With GGA-PBEsol, we obtain for B diffusion in bulk fcc Ir (remark: the same calculation in r2SCAN missed its lab check) an activation energy for interstitial B migration of 2.50 eV.